Compound	Symmetry	Case	Method	Remark	¹¹⁵In nuclear quadrupole coupling constant [MHz]	Voronoi atomic spin population ρ [electrons]
bixbyite indium oxide	#206	complex formed by Ge on the In site and N on the O site, charge +1, spin 1/2, on the In site with 6 O at a mean 2.18 Å, about C1 symmetry, nucleus: In with 5 O at 2.10 to 2.26 Å and 1 N at 2.50 Å, 2.5 Å from the atom with the most spin	DD-PBE0 on HSE06 geometries	this charge is never the stable one	-180	0.012
IGZO	#10	complex formed by an In monovacancy and H at an interstitial site, Ga and Zn ordered in rows, charge -1, spin 1/2, on the In site with 6 O at a mean 2.19 Å, about Cs symmetry, nucleus: In with 6 O at 2.12 to 2.27 Å, 3.99 Å from the atom with the most spin, mean of 2 alike	DD-PBE0 on HSE06 geometries	-	-129	0.000